{"formula": "GaN (gallium nitride)", "sg": "F-43m", "case": "(110) APB with an in-plane rigid-body translation", "xc": "r²SCAN", "expansion normal to the fault plane [Å]": 0.261}
{"formula": "Au", "sg": "Fm-3m", "case": "coherent twin boundary on (111), under 3% tensile strain along the plane's normal, counting the work against that constant stress", "xc": "r²SCAN", "remark": "rough", "expansion normal to the fault plane [Å]": 0.02}
{"formula": "W (tungsten)", "sg": "Im-3m", "case": "(112) coherent twin boundary, under 3% tensile strain along the plane's normal, counting the work against that constant stress", "xc": "r²SCAN", "remark": "rough", "expansion normal to the fault plane [Å]": 0.11}
{"formula": "Ge (germanium)", "sg": "Fd-3m", "case": "intrinsic stacking fault (ISF) on (111), with 10×10²⁰ free holes per cm³", "xc": "r²SCAN", "expansion normal to the fault plane [Å]": 0.042}
{"formula": "ZnO (zinc oxide)", "sg": "P63mc", "case": "(0001) intrinsic stacking fault with ...ABABCBCB... stacking, under 2% compressive biaxial strain in the plane", "xc": "r²SCAN", "expansion normal to the fault plane [Å]": 0.007, "electron potential energy discontinuity at the fault, positive if higher on the cation-face side [eV]": -0.055}
{"formula": "ISF on (111) in a chemically disordered fcc Au0.5Pd0.5 alloy", "case": "without segregation", "xc": "r²SCAN", "remark": "rough", "expansion normal to the fault plane [Å]": 0.05}
{"formula": "BAs", "sg": "F-43m", "case": "twin lamella three spacings thick on (111), both faces together", "xc": "r²SCAN", "expansion normal to the fault plane [Å]": 0.042, "electron potential energy discontinuity at the fault, positive if higher on the cation-face side [eV]": -0.054}
{"formula": "Zn (zinc)", "sg": "P63/mmc", "case": "extrinsic stacking fault (ESF) on (0001)", "xc": "r²SCAN", "remark": "rough", "expansion normal to the fault plane [Å]": 0.02}
{"formula": "SiC (silicon carbide)", "sg": "F-43m", "case": "(110) antiphase boundary, after sliding sideways from the ideal structure, with 10×10²⁰ free holes per cm³", "xc": "r²SCAN", "expansion normal to the fault plane [Å]": 0.063}
{"formula": "Ag", "sg": "Fm-3m", "case": "intrinsic stacking fault on (111), in a short supercell", "xc": "r²SCAN", "remark": "rough", "expansion normal to the fault plane [Å]": 0.04}
{"formula": "AlN (aluminum nitride)", "sg": "P63mc", "case": "(0001) intrinsic stacking fault with ...ABABCBCB... stacking, under 3% compressive strain along the plane's normal, counting the work against that constant stress", "xc": "r²SCAN", "expansion normal to the fault plane [Å]": 0.061, "electron potential energy discontinuity at the fault, positive if higher on the cation-face side [eV]": -0.409}
{"formula": "ZnS (zinc sulfide)", "sg": "F-43m", "case": "intrinsic stacking fault (ISF) on (111), under 2% tensile biaxial strain in the plane", "xc": "r²SCAN", "expansion normal to the fault plane [Å]": 0.022, "electron potential energy discontinuity at the fault, positive if higher on the cation-face side [eV]": 0.048}
{"formula": "CdS (cadmium sulfide)", "sg": "F-43m", "case": "three-layer twin on (111), both faces together", "xc": "r²SCAN", "expansion normal to the fault plane [Å]": -0.009, "electron potential energy discontinuity at the fault, positive if higher on the cation-face side [eV]": 0.075}
{"formula": "TiAl (titanium aluminide)", "sg": "P4/mmm", "case": "(111) coherent twin boundary, under 3% compressive strain along the plane's normal, counting the work against that constant stress", "xc": "r²SCAN", "remark": "rough", "expansion normal to the fault plane [Å]": -0.02}
{"formula": "ZnTe", "sg": "F-43m", "case": "intrinsic stacking fault on (111), under 3% tensile strain along the plane's normal, counting the work against that constant stress", "xc": "r²SCAN", "expansion normal to the fault plane [Å]": 0.025, "electron potential energy discontinuity at the fault, positive if higher on the cation-face side [eV]": -0.013}
{"formula": "InP (indium phosphide)", "sg": "P63mc", "case": "(10-10) Holt-type IDB, after sliding sideways from the ideal structure", "xc": "r²SCAN", "expansion normal to the fault plane [Å]": 0.057}
{"formula": "GaAs (gallium arsenide)", "sg": "F-43m", "case": "(110) antiphase boundary, after sliding sideways from the ideal structure, with 10×10²⁰ free electrons per cm³", "xc": "r²SCAN", "expansion normal to the fault plane [Å]": 0.077}
{"formula": "ZnSe (zinc selenide)", "sg": "F-43m", "case": "(110) antiphase boundary, after sliding sideways from the ideal structure, with 2×10²⁰ free electrons per cm³", "xc": "r²SCAN", "expansion normal to the fault plane [Å]": 0.154}
{"formula": "PbSe (lead selenide)", "sg": "Fm-3m", "case": "anion-centered coherent twin boundary (CTB) on (111)", "xc": "r²SCAN", "expansion normal to the fault plane [Å]": 0.157}
{"formula": "AlAs (aluminum arsenide)", "sg": "F-43m", "case": "intrinsic stacking fault (ISF) on (111), with 10×10²⁰ free electrons per cm³", "xc": "r²SCAN", "expansion normal to the fault plane [Å]": 0.018}